{"formula": "LaYCu2S2Te2", "sg": "Pc", "xc": "HSE06 hybrid DFT", "Debye temperature from elastic constants [K]": 261.1}
{"formula": "MoSTe", "sg": "P-6m2", "case": "Br substituting for Te, 1 in 8", "xc": "r2SCAN+D3(BJ)", "remark": "doubtful: the moment doesn't fit the electron count, so bands are partly filled on this k-mesh", "calculated E_gap (HOMO-LUMO) [eV]": 0.000}